First-principles data

Within GGA-PBEsol, wurtzite BP (P6<sub>3</sub>mc) (+1.6% (11-20) biaxial strain) is found to have an orientationally averaged effective hole mass (harmonic average) of 0.361 m0, a modulus of rigidity (Hill average) of 157.5 GPa, a Young's modulus E in the Hill approximation of 351.1 GPa, an E<sub>strain</sub> of 8.098 meV per atom and an average in-plane stress (tensile positive) of 6.886 GPa. In experiments on unstrained BP (F-43m), the shear modulus is 136 GPa and the Young's modulus is 324 GPa.

AlGaO<sub>3</sub> (R3m) (+0.5% (0001) biaxial strain) was studied in PBE+D3(BJ), where its orientationally averaged effective hole mass (harmonic average) equals 0.787 m0, its modulus of rigidity (Hill average) equals 43.58 GPa, its Young's modulus E in the Hill approximation equals 114.8 GPa, its elastic tensor component C<sub>11</sub> equals 282.4 GPa and its elastic tensor component C<sub>12</sub> equals 160.5 GPa.

Within GGA-PBEsol, CuS<sub>2</sub>Sb (P3m1) is found to have an orientationally averaged effective hole mass (harmonic average) of 0.419 m0, a modulus of rigidity (Hill average) of 30.58 GPa, a Young's modulus E in the Hill approximation of 81.57 GPa, an elastic tensor component C<sub>11</sub> of 132.1 GPa and an elastic tensor component C<sub>12</sub> of 54.17 GPa.

GaN<sub>2</sub>Y (P3m1) (-2.25% (11-20) biaxial strain, out-of-plane dimension fixed) was studied in GGA-PBEsol (remark: doubtful), where its orientationally averaged effective hole mass (harmonic average) equals 1.912 m0.

Ba<sub>2</sub>ClP (R-3m) was studied in r²SCAN (remark: doubtful), where its orientationally averaged effective hole mass (harmonic average) equals 1.701 m0.

Within GGA-PBEsol, STeZn<sub>2</sub> (P3m1) (remark: doubtful: the gap is so narrow that the bands may be inverted) is found to have an orientationally averaged effective hole mass (harmonic average) of 0.212 m0.

Within GGA-PBE, antifluorite Li<sub>2</sub>Se (under uniaxial strain of -0.8% in the [001] direction) is found to have an orientationally averaged effective hole mass (harmonic average) of 0.585 m0, an E<sub>strain</sub> of 0.225 meV per atom and a uniaxial stress σ (positive in tension) of -0.474 GPa.

Within DFT-LDA, antifluorite Rb2S (Fm-3m) (at 2 GPa) is found to have an orientationally averaged effective hole mass (harmonic average) of 2.005 m0.

GeHfNi (F-43m) was studied in SCAN, where its orientationally averaged effective hole mass (harmonic average) equals 0.491 m0, its modulus of rigidity (Hill average) equals 96.60 GPa, its Young's modulus E in the Hill approximation equals 242.4 GPa, its elastic tensor component C<sub>11</sub> equals 290.7 GPa and its elastic tensor component C<sub>12</sub> equals 101.8 GPa.

AlInN<sub>3</sub>Sc (P3m1) was studied in GGA-PBE, where its orientationally averaged effective hole mass (harmonic average) equals 0.696 m0, its modulus of rigidity (Hill average) equals 115.7 GPa, its Young's modulus E in the Hill approximation equals 289.9 GPa, its elastic tensor component C<sub>11</sub> equals 374.7 GPa and its elastic tensor component C<sub>12</sub> equals 126.2 GPa.

Within GFN1-xTB (tight binding), GeSiC2 (R3m) (+2.4% biaxial strain in the (0001) plane) is found to have an orientationally averaged effective hole mass (harmonic average) of 0.439 m0, an E<sub>strain</sub> of 16.97 meV per atom and an average in-plane stress (tensile positive) of 8.898 GPa.

Within GGA-PBEsol, rock-salt CsF (Fm-3m) is found to have an orientationally averaged effective hole mass (harmonic average) of 1.812 m0, a modulus of rigidity (Hill average) of 10.95 GPa, a Young's modulus E in the Hill approximation of 28.80 GPa, an elastic tensor component C<sub>11</sub> of 50.36 GPa and an elastic tensor component C<sub>12</sub> of 13.88 GPa. When it is measured, the shear modulus is 9.61 GPa (NaCl structure, polycrystal, 298 K, Voigt-Reuss-Hill average of single-crystal constants, from single-crystal elastic constants), the Young's modulus is 25.41 GPa (NaCl structure, polycrystal, 298 K, Voigt-Reuss-Hill average of single-crystal constants, from single-crystal elastic constants), the C11 is 44.06 GPa (NaCl structure) and the C12 is 13.8 GPa (NaCl structure, single crystal, 298 K, adiabatic, ultrasonic).

BrKO<sub>3</sub> (R3m) was studied in GGA-PBE, where its orientationally averaged effective hole mass (harmonic average) equals 2.027 m0.

Al<sub>2</sub>As<sub>2</sub>BP (P3m1) was studied in SCAN, where its orientationally averaged effective hole mass (harmonic average) equals 0.271 m0.

Within GGA-PBE, rutile SnO2 (P42/mnm) is found to have an orientationally averaged effective hole mass (harmonic average) of 1.479 m0.

Within r²SCAN, CaO is found to have an orientationally averaged effective hole mass (harmonic average) of 0.876 m0.

CuAu-ordered AlGaN<sub>2</sub> (P-4m2) was studied in DFT-LDA, where its orientationally averaged effective hole mass (harmonic average) equals 0.546 m0.

3C-SiC (F-43m) (+2% uniaxial strain along [001]) was studied in GGA-PBEsol (remark: doubtful), where its orientationally averaged effective hole mass (harmonic average) equals 0.488 m0. In experiments on unstrained SiC (3C, F-43m), the hole mass is 0.45 m_e.

Within PBE+D3, Na2O (Fm-3m) (at 10 GPa) (remark: doubtful) is found to have an orientationally averaged effective hole mass (harmonic average) of 1.448 m0.

As<sub>2</sub>O<sub>6</sub>Pb (P-31m) (cell parameters taken from PbSb<sub>2</sub>O<sub>6</sub>) was studied in r²SCAN, where its orientationally averaged effective hole mass (harmonic average) equals 0.739 m0.

Within GLLB-SC, AlCaHSi (P3m1) (cell parameters taken from SrAlSiH) is found to have an orientationally averaged effective hole mass (harmonic average) of 0.612 m0.

fluorite CaF<sub>2</sub> (-1% (111) biaxial strain) was studied in PBE+D3, where its orientationally averaged effective hole mass (harmonic average) equals 2.004 m0, its E<sub>strain</sub> equals 1.063 meV per atom and its average in-plane stress (tensile positive) equals -1.234 GPa.

B1 MgS was studied in GGA-PBEsol, where its orientationally averaged effective hole mass (harmonic average) equals 0.484 m0, its modulus of rigidity (Hill average) equals 55.19 GPa, its Young's modulus E in the Hill approximation equals 134.3 GPa, its elastic tensor component C<sub>11</sub> equals 154.1 GPa and its elastic tensor component C<sub>12</sub> equals 41.47 GPa.

HfSiC2 (R3m) (+2% uniaxial strain along [0001], other dimensions held) was studied in rSCAN (remark: doubtful), where its orientationally averaged effective hole mass (harmonic average) equals 1.143 m0.

Within r²SCAN, AlGaInP<sub>3</sub> (P3m1) is found to have an orientationally averaged effective hole mass (harmonic average) of 0.274 m0.

Within GGA-PBE, InN<sub>2</sub>Sc (P-4m2) (-0.5% (001) biaxial strain) is found to have an orientationally averaged effective hole mass (harmonic average) of 1.136 m0, an E<sub>strain</sub> of 0.351 meV per atom and an average in-plane stress (tensile positive) of -0.660 GPa.

AlN<sub>2</sub>Sc (P3m1) was studied in GGA-PBEsol (remark: doubtful), where its orientationally averaged effective hole mass (harmonic average) equals 7.856 m0.

As<sub>2</sub>SZr<sub>2</sub> (P-3m1) was studied in r²SCAN, where its orientationally averaged effective hole mass (harmonic average) equals 0.463 m0.

rock-salt BrNa (-0.5% (110) biaxial strain) was studied in DFT-LDA, where its orientationally averaged effective hole mass (harmonic average) equals 0.916 m0, its E<sub>strain</sub> equals 0.194 meV per atom and its average in-plane stress (tensile positive) equals -0.254 GPa.

Within GGA-PBEsol, AlBN<sub>2</sub> (P-4m2) (remark: doubtful) is found to have an orientationally averaged effective hole mass (harmonic average) of 0.878 m0.

elpasolite Cl<sub>6</sub>Cs<sub>2</sub>NaY was studied in GGA-PBE (remark: doubtful), where its orientationally averaged effective hole mass (harmonic average) equals 1.831 m0.

Within PW91, AlInN<sub>4</sub>Sc<sub>2</sub> (R3m) is found to have an orientationally averaged effective hole mass (harmonic average) of 0.613 m0.